compound	symmetry	functional	remark	formation enthalpy [eV per atom]
Ba2ZrTiO6	Fm-3m	LDA	doubtful: it includes the strain energy of another functional's geometry	-3.6